Computed values

## ordered Sr2Ag3Al0.5Ga0.5Sn4 (I-42m)
r2SCAN results
remark: doubtful: the cell and its end members may not have kept one structure
mixing enthalpy with respect to P-4m2 Sr2Ag3AlSn4 and P-4m2 Sr2Ag3GaSn4: 0.193 meV atom⁻¹